Computed values

Q: What does HSE06+D3 give for an isolated sheet of PtSe2 (No. 166) (2-layer)?
A: The ionization potential is 5.7 eV.

Q: What does optB88-vdW give for neutral antisite Ru on the Cu sublattice (Ru_Cu) (site 8 of 8) in RuNiCu8Al2 (No. 156) (relative to the pure elements, supercell of 36 atoms) (remark: doubtful: it includes the strain energy of another functional's geometry)?
A: The energy of formation is 0.1 eV.